Formula  Case  Theory  Remark  Result
ClO⁻ oxidation of the germanium–hydrogen bond of GeH(GeH3)2-H, a cluster representing germanium, in aqueous medium  3 additional explicit water molecules, 1 M etchant, single-step oxidation  ωB97M-V/C-PCM//B3LYP-D4  this method missed its lab check; the change with temperature is unreliable; B3LYP-D4 and ωB97M-V disagree, so the saddle may be misplaced; ωB97M-V's barriers for Ge and SiGe are far above those from measured etch rates  log10 of the Eyring rate per bond in s⁻¹ (80 °C, 1 mol/L of etchant) -8.9
wet-chemical Si-H bond oxidation by aqueous H2O2 in a Si(SiH3)2F-H cluster representing silicon  extra explicit H2O: 3, etchant: 1 mol/L, reaction type: multistep oxidation  ωB97M-V/C-PCM//B3LYP-D4  this method missed its lab check; the change with temperature is unreliable  log10 of the Eyring rate per bond in s⁻¹ (80 °C, 1 mol/L of etchant) -4.6
splitting of the Si–N linkage of Si(OSiH3)3-NHSiH3 (a molecular model of silicon oxynitride) by the HF2⁻ anion in aqueous media  with 3 extra explicit water molecules and 1 M etchant, via an associative route  PBE0-D3(BJ)/SMD//B3LYP-D4  this method missed its lab check; the change with temperature is unreliable; ωB97M-V's Si-N barriers are far below those from measured etch rates  log10 of the Eyring rate per bond in s⁻¹ (80 °C, 1 mol/L of etchant) 3.1
the aqueous cleavage of the In-P bond of In(OH)2(H2O)-PH2 (a cluster model of InP) by HF2⁻  3 further explicit waters, etchant at 1 mol/L, a path on which the metal first binds the new group  ωB97M-V/C-PCM//B3LYP-D4  this method missed its lab check; the change with temperature is unreliable; the metal has fewer neighbors than in many solids, so may react far more easily than its film; the metal may hold too few waters; ωB97M-V's barriers on metals are below measured ones  log10 of the Eyring rate per bond in s⁻¹ (80 °C, 1 mol/L of etchant) -0.4
reaction SiH2(OH)-SiH2F + OH⁻ (Si-Si cleavage, aqueous, Si cluster model)  with 3 extra explicit water molecules and 1 M etchant, via an associative route  PBE0-D3(BJ)/SMD//B3LYP-D4  this method missed its lab check; the change with temperature is unreliable  log10 of the Eyring rate per bond in s⁻¹ (80 °C, 1 mol/L of etchant) 5.5
reaction in which OH⁻, accompanied by N(CH3)4⁺, splits the Si–N bond of the silicon nitride model fragment Si(OH)3-NHSiH3 in an aqueous medium  3 additional explicit water molecules, 1 M preassociated etchant, associative pathway  LC-ωPBE-D3(BJ)/SMD//B3LYP-D4  this method missed its lab check; the change with temperature is unreliable; ωB97M-V's Si-N barriers are far below those from measured etch rates  log10 of the Eyring rate per bond in s⁻¹ (80 °C, 1 mol/L of preassociated etchant) 3.9
reaction of the SiO2 model cluster Si(OH)2F-OSiH3 with HF2⁻ and NH4⁺ in water that breaks the Si–O bond  3 additional explicit water molecules, 1 M preassociated etchant, associative pathway  ωB97M-V/C-PCM//B3LYP-D4  this method missed its lab check; the change with temperature is unreliable  log10 of the Eyring rate per bond in s⁻¹ (80 °C, 1 mol/L of preassociated etchant) 5.3
the aqueous cleavage of the Si-N bond of Si(OH)3-NH2 (a cluster model of silicon nitride) by F⁻  no further explicit waters, etchant at 1 mol/L, associative path  PBE0-D3(BJ)/SMD//B3LYP-D4  this method missed its lab check; the change with temperature is unreliable; with so few waters the separated reactants lie too high, so the etchant seems too reactive; ωB97M-V's Si-N barriers are far below those from measured etch rates  log10 of the Eyring rate per bond in s⁻¹ (80 °C, 1 mol/L of etchant) 3.7